According to r2SCAN, ZrCrPt6 (P4/mmm) has a normalized volume derivative of the magnetic moment, (V/M)(dM/dV) of 0.48 and a bulk modulus of 235 GPa. At the r2SCAN level, RuTaO4 (I4_1md) shows a normalized volume derivative of the magnetic moment, (V/M)(dM/dV) of 0.11 and a bulk modulus of 253 GPa. At the r2SCAN level, Cr2TeSe2 (Immm) shows a normalized volume derivative of the magnetic moment, (V/M)(dM/dV) of 0.56 and a bulk modulus of 58.1 GPa. According to r2SCAN, Sr2Ti2Sb2OF2 (I4/mmm) has a normalized volume derivative of the magnetic moment, (V/M)(dM/dV) of 1.41 and a bulk modulus of 68.2 GPa. At the r2SCAN level, Co13Ga3 (Amm2) shows a normalized volume derivative of the magnetic moment, (V/M)(dM/dV) of 0.51 and a bulk modulus of 185 GPa. At the r2SCAN level, ScTiCo4Al2 (P4/mmm) shows a normalized volume derivative of the magnetic moment, (V/M)(dM/dV) of 3.00 and a bulk modulus of 145 GPa. According to r2SCAN, MnInCr4S8 (F-43m) has a normalized volume derivative of the magnetic moment, (V/M)(dM/dV) of 0.53 and a bulk modulus of 82.8 GPa. According to r2SCAN, Zr3TaV8 (R3m) has a normalized volume derivative of the magnetic moment, (V/M)(dM/dV) of 7.52 and a bulk modulus of 108 GPa. According to r2SCAN, TmMn2Ge2 (I4/mmm) (remark: 4f moments left out) has a normalized volume derivative of the magnetic moment, (V/M)(dM/dV) of 0.75 and a bulk modulus of 87.2 GPa. At the r2SCAN level, Y2Co2In (Cmmm) shows a normalized volume derivative of the magnetic moment, (V/M)(dM/dV) of 0.92 and a bulk modulus of 75.3 GPa. According to r2SCAN, Tm3Co2Ge4 (C2/m) (remark: 4f moments left out) has a normalized volume derivative of the magnetic moment, (V/M)(dM/dV) of 2.23 and a bulk modulus of 104 GPa. At the r2SCAN level, Eu2O2Br (C2/m) shows a normalized volume derivative of the magnetic moment, (V/M)(dM/dV) of 0.02 and a bulk modulus of 55.1 GPa. According to r2SCAN, Eu3Pd2 (R-3) has a normalized volume derivative of the magnetic moment, (V/M)(dM/dV) of 0.00 and a bulk modulus of 39.4 GPa. According to r2SCAN, Cu6RhF12 (R-3) has a normalized volume derivative of the magnetic moment, (V/M)(dM/dV) of -0.07 and a bulk modulus of 72.3 GPa. At the r2SCAN level, NiInSe2 (Cc) shows a normalized volume derivative of the magnetic moment, (V/M)(dM/dV) of 0.43 and a bulk modulus of 58.3 GPa. According to r2SCAN+rVV10, Sr2CaN (Immm) has a normalized volume derivative of the magnetic moment, (V/M)(dM/dV) of 1.35 and a bulk modulus of 23.1 GPa.